Computed values

* SrCdC2N4 (P2/m): WC (remark: doubtful: it includes the strain energy of another functional's geometry) energy relative to the composition-weighted average of CdCN2 and SrCN2 in their R-3m forms 18.29 meV atom⁻¹
* SrCd3C4N8 (R-3m): WC (remark: doubtful: it includes the strain energy of another functional's geometry) energy relative to the composition-weighted average of CdCN2 and SrCN2 in their R-3m forms 11.79 meV atom⁻¹
* Sr3CdC4N8 (R-3m): HSE06 (remark: doubtful: it includes the strain energy of another functional's geometry) energy relative to the composition-weighted average of CdCN2 and SrCN2 in their R-3m forms 17.62 meV atom⁻¹